First-principles data

| Formula | Space group | Theory | Energy of mixing ΔE_mix (reference states: GaP and GaSb, both in space group P63mc) [meV atom⁻¹] |
|---|---|---|---|
| Ga4SbP3 | P6_3mc | DFT-r2SCAN | 45.05 |